Computed values

Ti3Nb3Al2C4 (space group P-3m1) / PET-MAD-S 1.6 (machine-learned potential) / E_form -0.79 eV atom⁻¹